DFT results

Ta₄Au, (001) slab, about 11 Å thick ({110} on the underlying cubic axes), with Nb for the outermost Ta
functional: BLYP
near-Fermi-level density of states (DOS, window half-width ≈ 0.2 eV): 0.849 states/eV per atom

Hf2TiC2 (C2/m)
functional: vdW-DF3-opt1
near-Fermi-level density of states (DOS, window half-width ≈ 0.2 eV): 0.384 states/eV per atom

rhombohedral Mg₄YCu₂(10-11) slab (R-3m, No. 166), 12.2 Å film
functional: DFT-PBEsol
remark: doubtful
near-Fermi-level density of states (DOS, window half-width ≈ 0.2 eV): 0.423 states/eV per atom

tetragonal hafnium diantimonide (HfSb₂) (I4/mcm, No. 140), (1 0 1) surface plane, 9.0 Å film
functional: hybrid DFT (HSE06)
near-Fermi-level density of states (DOS, window half-width ≈ 0.2 eV): 0.300 states/eV per atom

tetragonal Ti₂Fe(1 1 0) slab (I4/mmm, No. 139), 12.5 Å film
functional: HSE12
near-Fermi-level density of states (DOS, window half-width ≈ 0.2 eV): 0.449 states/eV per atom

BaCo6As4 (I4/mmm), (101) surface, 7.4 Å film
functional: DFT-PBEsol
near-Fermi-level density of states (DOS, window half-width ≈ 0.2 eV): 0.957 states/eV per atom
spin polarization around the Fermi energy: -24.66 %
largest on-site spin moment: 0.873 μB

monoclinic PdTe₅ (P2/m, No. 10)
functional: hybrid DFT (HSE06)
near-Fermi-level density of states (DOS, window half-width ≈ 0.2 eV): 0.323 states/eV per atom

InBi, (010) film, about 8 Å thick (on the ordered crystal's own axes), with Tl for the outermost In
functional: DFT (r2SCAN)
remark: doubtful
near-Fermi-level density of states (DOS, window half-width ≈ 0.2 eV): 0.553 states/eV per atom